- Y$_3$As$_2$ [#166]: PBEsol mean density of states in a window of roughly ±0.2 eV centred on E$_F$ 0.781 states/eV per atom, G$_{VRH}$ 24.30 GPa, Hill-averaged Young's modulus 64.03 GPa, second-order elastic constant C$_{11}$ 109.9 GPa, second-order elastic constant C$_{12}$ 31.40 GPa, second-order elastic constant C$_{13}$ 34.51 GPa
- SrNi$_2$P$_2$ [#139], under biaxial strain of +1.2% in the (110) plane: PBEsol mean density of states in a window of roughly ±0.2 eV centred on E$_F$ 0.624 states/eV per atom, strain energy 1.258 meV atom⁻¹, average in-plane stress (tensile positive) 1.086 GPa
- SrCd3Al2 [P6/mmm]: MS-PBEl mean density of states in a window of roughly ±0.2 eV centred on E$_F$ 0.344 states/eV per atom
- Ca$_5$Ga$_4$Ge [#123]: HSE06 mean density of states in a window of roughly ±0.2 eV centred on E$_F$ 0.372 states/eV per atom
- Ti$_2$InN MAX phase, under biaxial strain of +1.6% in the (10$\bar{1}$0) plane: WC mean density of states in a window of roughly ±0.2 eV centred on E$_F$ 0.552 states/eV per atom
- Ga$_4$N$_2$PSb [#160]: vdW-DF-C09 mean density of states in a window of roughly ±0.2 eV centred on E$_F$ 0.181 states/eV per atom
- Ag$_2$CuAl [#123], same cell size and shape as Ni$_2$CuAl: HSE06 mean density of states in a window of roughly ±0.2 eV centred on E$_F$ 0.192 states/eV per atom, mean magnitude of the group velocity on the Fermi surface 13.88 10⁵ m/s, G$_{VRH}$ 76.33 GPa, Hill-averaged Young's modulus 216.2 GPa, second-order elastic constant C$_{11}$ 552.4 GPa, second-order elastic constant C$_{12}$ 327.7 GPa
- Na$_6$CdSn$_2$ [#12]: r2SCAN mean density of states in a window of roughly ±0.2 eV centred on E$_F$ 0.077 states/eV per atom
- BaAg2Pd [Cmcm]: r2SCAN mean density of states in a window of roughly ±0.2 eV centred on E$_F$ 0.354 states/eV per atom
- V$_2$CrP$_6$ [#191]: r2SCAN mean density of states in a window of roughly ±0.2 eV centred on E$_F$ 0.900 states/eV per atom
- RuCoCuAl [P4mm], +6.75% shear strain between [001] and [110]: PBEsol mean density of states in a window of roughly ±0.2 eV centred on E$_F$ 1.177 states/eV per atom, mean magnitude of the group velocity on the Fermi surface 2.545 10⁵ m/s, near-E$_F$ spin polarization -39.39 %, maximum spin magnetic moment on a single atom 1.057 μB, strain energy 26.13 meV atom⁻¹, τ 10.28 GPa
- Ti$_3$Ni [#139]: r2SCAN mean density of states in a window of roughly ±0.2 eV centred on E$_F$ 1.323 states/eV per atom
- MnHgSSe [#156]: PBEsol+SOC (remark: not the ground state) mean density of states in a window of roughly ±0.2 eV centred on E$_F$ 0.076 states/eV per atom, maximum spin magnetic moment on a single atom 4.247 μB, largest single-atom μ$_{orb}$ (magnitude) 0.015 μB
- Zr$_2$CoNiPb$_2$ [#115]: PBEsol+SOC mean density of states in a window of roughly ±0.2 eV centred on E$_F$ 1.041 states/eV per atom, maximum spin magnetic moment on a single atom 0.531 μB, largest single-atom μ$_{orb}$ (magnitude) 0.038 μB
- NiAgCu2 [P2/m], -1% biaxial strain in the (100) plane: r2SCAN mean density of states in a window of roughly ±0.2 eV centred on E$_F$ 0.488 states/eV per atom, mean magnitude of the group velocity on the Fermi surface 5.253 10⁵ m/s, strain energy 2.476 meV atom⁻¹, average in-plane stress (tensile positive) -2.968 GPa
- tantalum(IV) sulfide [#166], at p = 2 GPa: HSE06+D3(BJ) mean density of states in a window of roughly ±0.2 eV centred on E$_F$ 0.371 states/eV per atom, mean magnitude of the group velocity on the Fermi surface 6.918 10⁵ m/s
- WTi2Mo2C5 [R3m], -1.2% biaxial strain in the (0001) plane: MS0 mean density of states in a window of roughly ±0.2 eV centred on E$_F$ 0.428 states/eV per atom
- IrNi5 [P-62m], at 8 GPa: r2SCAN mean density of states in a window of roughly ±0.2 eV centred on E$_F$ 1.177 states/eV per atom, near-E$_F$ spin polarization -72.08 %, maximum spin magnetic moment on a single atom 0.841 μB
- Mo$_3$Ir$_2$ [#123]: PBEsol mean density of states in a window of roughly ±0.2 eV centred on E$_F$ 0.541 states/eV per atom
- Hf$_5$MoCu$_2$ [#139]: OFR2 mean density of states in a window of roughly ±0.2 eV centred on E$_F$ 1.048 states/eV per atom
- ordered Mg$_{0.5}$Zn$_{0.5}$Se [#123]: HSE06 mean density of states in a window of roughly ±0.2 eV centred on E$_F$ 0.152 states/eV per atom, mean magnitude of the group velocity on the Fermi surface 2.573 10⁵ m/s
- ScNb$_3$C$_2$P$_2$ [#156], -0.5% [1$\bar{1}$00] uniaxial strain: r2SCAN mean density of states in a window of roughly ±0.2 eV centred on E$_F$ 0.222 states/eV per atom, strain energy 0.311 meV atom⁻¹, σ (uniaxial, tension positive) -1.440 GPa
- Ni3Te4 [C2/m], on the lattice of Sn3Te4: vdW-DF2 mean density of states in a window of roughly ±0.2 eV centred on E$_F$ 1.129 states/eV per atom
- LaCuAg$_3$Si$_2$ [#38], under biaxial strain of +3% in the (001) plane: r2SCAN mean density of states in a window of roughly ±0.2 eV centred on E$_F$ 0.343 states/eV per atom, average in-plane stress (tensile positive) 3.173 GPa